Simulation summary

| compound | space group | system | method | remark | result |
|---|---|---|---|---|---|
| HZO | Pc, monoclinic | W_Hf, polar orthorhombic phase, Hf and Zr in alternate (001) planes, charge +1, spin 1/2, about C1 symmetry, nucleus: O with 1 W at 2.06 Å, 2 Zr at 2.17 to 2.32 Å and 1 Hf at 2.28 Å, 2.06 Å from the atom with the most spin | DD-PBE0 on HSE06 geometries | - | isotropic ¹⁷O hyperfine coupling a 0.60 MHz; axial ¹⁷O hyperfine coupling b (A∥ = a + 2b) -4.88 MHz; quadrupole coupling eQVzz/h of ¹⁷O -2.10 MHz; net spin on the atom (in its Voronoi cell) 0.039 electrons |
| baddeleyite (zirconia) | - | Au_Zr, charge 0, spin 1/2, about C1 symmetry, nucleus: O with 3 Zr at 2.08 to 2.18 Å and 1 O at 2.38 Å, 2.38 Å from the atom with the most spin | PBEsol on HSE06 geometries | this charge is never the stable one | isotropic ¹⁷O hyperfine coupling a -24.7 MHz; axial ¹⁷O hyperfine coupling b (A∥ = a + 2b) -35.9 MHz; quadrupole coupling eQVzz/h of ¹⁷O -3.38 MHz; net spin on the atom (in its Voronoi cell) 0.232 electrons |
| sapphire (alumina) | - | (C_O–La_Al) defect complex, charge +1, spin 1/2, about C1 symmetry, nucleus: O with 1 C at 1.45 Å and 2 Al at 1.86 to 1.98 Å, 1.45 Å from the atom with the most spin | DFT-HSE06 | this charge is never the stable one | isotropic ¹⁷O hyperfine coupling a -7.75 MHz; axial ¹⁷O hyperfine coupling b (A∥ = a + 2b) -11.9 MHz; quadrupole coupling eQVzz/h of ¹⁷O -8.53 MHz; field-gradient asymmetry η 0.81; net spin on the atom (in its Voronoi cell) 0.063 electrons; net s spin on the atom (in its PAW sphere) 0.001 electrons |
| alpha-quartz silica | P3221, trigonal | (Al_Si–Sn_Si) defect complex, charge +1, spin 1, about C1 symmetry, nucleus: O with 1 Si at 1.60 Å and 1 Al at 1.67 Å, 2.74 Å from the atom with the most spin | PBEsol on HSE06 geometries | HSE06, which gave the structure, may spread the hole too far | isotropic ¹⁷O hyperfine coupling a -2.37 MHz; axial ¹⁷O hyperfine coupling b (A∥ = a + 2b) -9.22 MHz; quadrupole coupling eQVzz/h of ¹⁷O -2.36 MHz; net spin on the atom (in its Voronoi cell) 0.167 electrons |
| hafnium oxide | Pca21, orthorhombic | (F_O–Ti_Hf) defect complex, charge 0, spin 1/2, on the O site with 3 Hf at a mean 2.10 Å, about C1 symmetry, nucleus: O with 1 Ti at 2.09 Å and 3 Hf at 2.11 to 2.21 Å, 2.09 Å from the atom with the most spin | DFT-HSE06 | the electron may be partly the host's own | isotropic ¹⁷O hyperfine coupling a 2.59 MHz; axial ¹⁷O hyperfine coupling b (A∥ = a + 2b) -1.37 MHz; quadrupole coupling eQVzz/h of ¹⁷O -1.23 MHz; field-gradient asymmetry η 0.49; net spin on the atom (in its Voronoi cell) 0.004 electrons; net p spin on the atom (in its PAW sphere) -0.004 electrons |
| MgO | Fm-3m | F on O's site next to Ti on Mg's site, charge 0, spin 3/2, about Cs symmetry, nucleus: O with 5 Mg at 2.05 to 2.11 Å and 1 Ti at 2.23 Å, 2.23 Å from the atom with the most spin | DFT-HSE06 | - | isotropic ¹⁷O hyperfine coupling a -2.12 MHz; axial ¹⁷O hyperfine coupling b (A∥ = a + 2b) 0.68 MHz; quadrupole coupling eQVzz/h of ¹⁷O -0.27 MHz; field-gradient asymmetry η 0.41; net spin on the atom (in its Voronoi cell) 0.043 electrons; net s spin on the atom (in its PAW sphere) 0.001 electrons |